Calculated properties

Task: estimate the B2GP-PLYP-D3(BJ)//ωB97X-D3(BJ) result for the gas-phase ion-pair formation e⁻ + P(OEt)2 → P(OEt)⁻ + OEt⁺ (rearranged) + e⁻ (remark: not checked against measurements).
Answer: thermodynamic threshold (T = 0 K) 9.26 eV

Q: What does PBE0-D3(BJ)//ωB97X-D3(BJ) give for the gas-phase EI fragmentation BBrI2 + e⁻ → [BBrI]⁺ + I + 2e⁻ (remark: not checked against measurements)?
A: The thermodynamic threshold (T = 0 K) is 10.39 eV.

Q: What does B2GP-PLYP-D3(BJ)//ωB97X-D3(BJ) give for the gas-phase electron-impact dissociative ionization Nb(O)H + e⁻ → H⁺ + NbO + 2e⁻ (remark: not checked against measurements)?
A: The thermodynamic threshold (T = 0 K) is 16.23 eV.

Task: estimate the ωB97M-V//ωB97X-D3(BJ) result for the gas-phase ion-pair formation e⁻ + TaCl5(py) → TaCl5⁻ + pyridine⁺ + e⁻ (py: pyridine) (remark: not checked against measurements).
Answer: thermodynamic threshold (T = 0 K) 7.69 eV

Q: What does ωB97M-V//ωB97X-D3(BJ) give for the gas-phase dissociative electron attachment e⁻ + ZnCl2(py) → ZnCl(py)⁻ (as loosely held pieces) + Cl (py: pyridine) (remark: not checked against measurements)?
A: The thermodynamic threshold (T = 0 K) is 2.96 eV.

Q: What does PBE0-D3(BJ)//ωB97X-D3(BJ) give for dissociative attachment (e + VO → V⁻ + O, gas phase) (remark: not checked against measurements)?
A: The thermodynamic threshold (T = 0 K) is 5.80 eV.

Task: estimate the PBE0-D3(BJ)//ωB97X-D3(BJ) result for the N⁺ + Si + 2e⁻ channel in the electron ionization of gas-phase SiN (parent molecule: silicon mononitride) (remark: not checked against measurements).
Answer: thermodynamic threshold (T = 0 K) 19.10 eV

Q: What does B2GP-PLYP-D3(BJ)//ωB97X-D3(BJ) give for the gas-phase electron-impact dissociative ionization HfH2 + e⁻ → H⁺ + HfH + 2e⁻ (remark: not checked against measurements)?
A: The thermodynamic threshold (T = 0 K) is 16.39 eV.

Task: estimate the B2GP-PLYP-D3(BJ)//ωB97X-D3(BJ) result for the gas-phase dissociative ionization e⁻ + SnMe3(NMe2) → SnMe2(NMe2) + CH3⁺ + 2 e⁻ (remark: not checked against measurements).
Answer: thermodynamic threshold (T = 0 K) 12.52 eV

Q: What does r2SCAN-D4//ωB97X-D3(BJ) give for the gas-phase dissociative ionization e⁻ + SnCl4(OMe2) → SnCl4⁺ + Me2O + 2 e⁻ (remark: not checked against measurements)?
A: The thermodynamic threshold (T = 0 K) is 11.38 eV.

Q: What does ωB97M-V//ωB97X-D3(BJ) give for the gas-phase dissociative ionization e⁻ + ZnMe2(NCMe) → ZnMe(NCMe)⁺ + CH3 + 2 e⁻ (NCMe: acetonitrile) (remark: not checked against measurements)?
A: The thermodynamic threshold (T = 0 K) is 7.94 eV.

Task: estimate the PBE0-D3(BJ)//ωB97X-D3(BJ) result for the gas-phase dissociative ionization e⁻ + SiCl3Br → SiCl2Br + Cl⁺ + 2 e⁻ (remark: not checked against measurements).
Answer: thermodynamic threshold (T = 0 K) 17.46 eV

Task: estimate the PBE0-D3(BJ)//ωB97X-D3(BJ) result for the gas-phase dissociative electron attachment e⁻ + CF3CH=CF2 → CF2=CH + CF3⁻ (parent molecule: 1,1,3,3,3-pentafluoropropene) (remark: not checked against measurements).
Answer: thermodynamic threshold (T = 0 K) 3.12 eV

Q: What does B2GP-PLYP-D3(BJ)//ωB97X-D3(BJ) give for Cl⁻ production by DEA to gas-phase ZrOCl with ZrO as the neutral fragment (remark: not checked against measurements; a ground state's spin is unsure)?
A: The thermodynamic threshold (T = 0 K) is 1.34 eV.

Q: What does B2GP-PLYP-D3(BJ)//ωB97X-D3(BJ) give for the RhH(PF3)2⁺ + PF3 + 2e⁻ channel in electron ionization of gas-phase RhH(PF3)3 (remark: not checked against measurements)?
A: The thermodynamic threshold (T = 0 K) is 10.06 eV.

Q: What does PBE0-D3(BJ)//ωB97X-D3(BJ) give for the reaction SiCl2Br2(g) + e⁻ → SiClBr2⁺(g) + Cl⁻(g) + e⁻ (remark: not checked against measurements)?
A: The thermodynamic threshold (T = 0 K) is 8.68 eV.

Q: What does ωB97M-V//ωB97X-D3(BJ) give for the gas-phase ion-pair formation e⁻ + MoMe → Mo⁺ + CH3⁻ + e⁻ (remark: not checked against measurements)?
A: The thermodynamic threshold (T = 0 K) is 8.93 eV.

Task: estimate the CCSD(T)//ωB97X-D3(BJ) result for the gas-phase dissociative electron attachment e⁻ + SbH2(iPr) → SbH2⁻ + iPr (remark: not checked against measurements).
Answer: thermodynamic threshold (T = 0 K) 0.80 eV

Q: What does PBE0-D3(BJ)//ωB97X-D3(BJ) give for the gas-phase dissociative electron attachment e⁻ + AlMe3(OMe2) → AlMe2(OMe2) + CH3⁻ (remark: not checked against measurements)?
A: The thermodynamic threshold (T = 0 K) is 3.60 eV.

Task: estimate the B2GP-PLYP-D3(BJ)//ωB97X-D3(BJ) result for the NH2⁻ + Sn(NH2)3 fragmentation channel in DEA to gaseous Sn(NH2)4 (remark: not checked against measurements).
Answer: thermodynamic threshold (T = 0 K) 2.44 eV

Q: What does r2SCAN-D4//ωB97X-D3(BJ) give for the gas-phase dissociative ionization e⁻ + NiCl2(thf) → NiCl2 + THF⁺ + 2 e⁻ (thf: tetrahydrofuran) (remark: not checked against measurements)?
A: The thermodynamic threshold (T = 0 K) is 9.90 eV.

Task: estimate the B2GP-PLYP-D3(BJ)//ωB97X-D3(BJ) result for dissociative electron capture by gaseous MoBr2(CO)3 to form the MoBr2(CO)2⁻ anion and neutral CO (remark: not checked against measurements; a ground state's spin is unsure).
Answer: thermodynamic threshold (T = 0 K) -1.93 eV

Task: estimate the r2SCAN-D4//ωB97X-D3(BJ) result for the reaction MoFCl(g) + e⁻ → MoCl⁺(g) + F⁻(g) + e⁻ (remark: not checked against measurements).
Answer: thermodynamic threshold (T = 0 K) 10.15 eV

Q: What does ωB97M-V//ωB97X-D3(BJ) give for the gas-phase dissociative electron attachment e⁻ + P(OEt)3 → P(OEt)2 + OEt⁻ (remark: not checked against measurements)?
A: The thermodynamic threshold (T = 0 K) is 2.39 eV.